Task: estimate the PBEsol+DMFT at 600 K with a fixed double counting, paramagnetic result for Fe7As (Im-3m) (double counting: fixed, kelvin: 600).
Answer: PM-state E$_{gap}$ (DMFT) 0.0 eV, maximum single-axis long-lived local moment of the paramagnetic phase from DMFT 2.3 Bohr magnetons and maximum DMFT instantaneous local moment √⟨m_z²⟩ 2.61 Bohr magnetons